Computed values

Cs2ZnP2Se6 [P-1, triclinic] by r²SCAN -> theoretical maximum gap around the Fermi energy 2.208 eV, theoretical HOMO-LUMO energy gap ΔEHL 2.208 eV
Ra2TeF2 [I4/mmm], Sb substituting for Te, 1 in 5 by HSE (remark: doubtful: the run may have ended in a false, metastable or unconverged electronic or spin state) -> theoretical maximum gap around the Fermi energy 2.341 eV
Ga4P2AsSb [P2221, orthorhombic], nitrogen incorporated on the phosphorus sublattice (N_P) (site 1 of 2), 1 in 8 by HISS (remark: doubtful) -> theoretical maximum gap around the Fermi energy 0.700 eV
MgPbBr4 [P2/m, monoclinic], antimony incorporated on the lead sublattice (Sb_Pb), 1 in 4 by HSE06+D3(BJ) -> theoretical maximum gap around the Fermi energy 1.414 eV, theoretical HOMO-LUMO energy gap ΔEHL 1.405 eV, total spin magnetic moment of the cell 1 μB, largest atomic spin magnetic moment 0.476 μB
rhombohedral Bi2Se3 by GW (G0W0 from r²SCAN) -> theoretical maximum gap around the Fermi energy 0.691 eV, theoretical HOMO-LUMO energy gap ΔEHL 0.691 eV; vs observed: band gap = 0.27 eV (tetradymite, 298 K)
Cu2CdGeS3Te [Cm, monoclinic], manganese incorporated on the copper sublattice (Mn_Cu), 1 in 8 by r²SCAN+rVV10 (remark: doubtful: the moment doesn't fit the electron count, so bands are partly filled on this k-mesh) -> theoretical maximum gap around the Fermi energy 0.298 eV, theoretical HOMO-LUMO energy gap ΔEHL 0.000 eV
Cd2Zn3O5 [Imm2] by r²SCAN+D4 -> theoretical maximum gap around the Fermi energy 0.491 eV, theoretical HOMO-LUMO energy gap ΔEHL 0.491 eV; vs observed: Cd0.4Zn0.6O (alloy, wurtzite, P63mc): optical gap = 2.95 eV (direct, electrodeposited polycrystalline film, optical transmission)
chalcopyrite AgInSe2 by B1WC -> theoretical maximum gap around the Fermi energy 0.932 eV, theoretical HOMO-LUMO energy gap ΔEHL 0.932 eV; vs observed: band gap = 1.24 eV (chalcopyrite, direct)
Rb2MnBr4 [I4/mmm, tetragonal] by HSEsol -> theoretical maximum gap around the Fermi energy 4.459 eV, theoretical HOMO-LUMO energy gap ΔEHL 4.459 eV, largest atomic spin magnetic moment 4.507 μB
Pb3SnSe4 [Pmn21, orthorhombic], antimony incorporated on the lead sublattice (Sb_Pb) (site 1 of 2), 1 in 12 by HSE -> theoretical maximum gap around the Fermi energy 0.280 eV, theoretical HOMO-LUMO energy gap ΔEHL 0.000 eV
Mg2Cd3S2Se3 [Cm, monoclinic] by HSE -> theoretical maximum gap around the Fermi energy 2.137 eV, theoretical HOMO-LUMO energy gap ΔEHL 2.137 eV
KN2O2SF5 [P21/m, monoclinic], phosphorus incorporated on the sulfur sublattice (P_S), 1 in 4 by DD-r²SCANH (remark: doubtful) -> theoretical maximum gap around the Fermi energy 5.691 eV
GeSi8C [Cm, monoclinic], tin incorporated on the germanium sublattice (Sn_Ge), 1 in 4 by HSE (remark: doubtful: the cell isn't fully relaxed) -> theoretical maximum gap around the Fermi energy 0.247 eV, theoretical HOMO-LUMO energy gap ΔEHL 0.247 eV
In3GaSe3S, zinc incorporated on the gallium sublattice (Zn_Ga) (next to 1 In, 1 S and 2 Se) in a sheet, 1 in 4 by GGA-PBEsol -> theoretical maximum gap around the Fermi energy 1.118 eV, theoretical HOMO-LUMO energy gap ΔEHL 0.123 eV
TaCoCuAl [F-43m], Ir substituting for Co, 1 in 8 by PBEsol0 -> theoretical maximum gap around the Fermi energy 0.976 eV, theoretical HOMO-LUMO energy gap ΔEHL 0.976 eV
In5AlP4Sb2 [Pmm2] by DD-r²SCANH -> theoretical maximum gap around the Fermi energy 0.868 eV, theoretical HOMO-LUMO energy gap ΔEHL 0.868 eV